[ωB97M-V/SMD//B3LYP-D4] the fourth transition state in the aqueous oxidation of the In-P bond of In(OH)2(H2O)-PH2 (a cluster model of InP) by H2O2, 2 further explicit waters, etchant at 1 mol/L, multistep oxidation; at this point: In-O forms: In(central)–P(leaving) Wiberg index = 0.69, IAO atomic charge at the In centre = 1.35 e, IAO atomic charge on the departing P atom = 0.87 e, Wiberg bond index of the forming In–O bond = 0.09